First-principles data

Formula, System, Method, Remark, Result
Si₀.₅Ge₀.₅(100)(2×1) with two Cl per dimer (one on each atom), "etch step (*Ge)(*Si)GeCl2 + Cl2(g) → (*Si)GeCl3 + *GeCl (Cl2 breaking the Ge-Ge back bond; once the site has reacted with 1 Cl2), at the Ge that starts bonded to Cl at 2.18, Cl at 2.27, Si at 2.44 and Ge at 2.52 Å, whose 2.52 Å bond breaks, 1.22 nm² cell", HSE06-D3(BJ)//r²SCAN+rVV10 with a ωB97M-V cluster correction, not checked against measurements; includes the strain of a crowded layer; one random arrangement of the alloy, adsorption energy of the pre-reaction complex (negative if exothermic) -0.10 eV; E(product) − E(separated reactants) -1.87 eV
AlN (aluminum nitride), "vacancy on the N sublattice (V_{N}), charge -2, spin 1/2, about Cs symmetry, nucleus: N with 4 Al at 1.85 to 2.04 Å, 2.04 Å from the atom with the most spin", DD-PBE0 on HSE06 geometries, -, a_iso(¹⁴N) 14.5 MHz; axial part b of the ¹⁴N hyperfine interaction (A∥ = a_iso + 2b) 0.98 MHz; ¹⁴N nuclear quadrupole coupling constant 0.33 MHz; spin density integrated over the atom's Voronoi cell 0.040 electrons